HfZr3VN5 in I4mm, (110) surface, 4.5 Å film
functional: DFT-HSE06
remark: not the ground state
magnetic moment: 0.23 μB/atom

Al6C3N2 in R-3m, Mn(Al) defect (next to 1 C and 3 N), 1 out of 24
functional: DFT-PBEsol
substitution energy: 2.63 eV

MgZr3N4 in I4/mmm, (100) surface, 4.5 Å film
functional: MACE-MPA-0 (machine-learned potential)
surface energy: 1.23 J/m2

RbLiH2Br3Cl in P1
functional: DFT-PBEsol
density: 2.992 g/cm³
mean distance to the nearest neighbour: 1.970 Å
lattice constant a: 5.959 Å
lattice constant b: 6.542 Å
lattice constant c: 6.604 Å
mean distance from Cl to its nearest neighbour: 1.477 Å

In5Ga3Te4Se4 in Cm, sheet, 2-layer stack
functional: r²SCAN+D3(BJ)
mean distance to the nearest neighbour: 2.631 Å
height between the outermost atoms: 9.847 Å
mean spacing of the layers: 5.493 Å

InBiSe2 in R3m, (11-20) surface plane, 6.3 Å thick film
functional: DFT-HSE06
surface energy: 0.31 J/m2

cotunnite hafnium oxide in Pnma, Sn(Hf) defect, 1 out of 8
functional: OFR2
remark: doubtful: it includes the strain energy of another functional's geometry
substitution energy: 6.46 eV

Sr7Ca3 in C2/m, Sc(Sr) defect (site 3 of 4), 14.3% Sc-doped
functional: DFT-r2SCAN
density of states within about 0.4 eV of the Fermi level: 1.374 states/eV per atom